1. K2B2Se7 [C2/c], at 600 K: r2SCAN+rVV10 a-axis lattice thermal conductivity of a single 100 nm grain 0.52 W/(m K), b-axis lattice thermal conductivity of a single 100 nm grain 0.31 W/(m K), phonon thermal conductivity in the c direction inside one 100 nm grain 0.41 W/(m K)
2. As1 Sc4 Te3 [#65]: r2SCAN (remark: without LO-TO splitting) top zone-centre optical mode 248 cm-1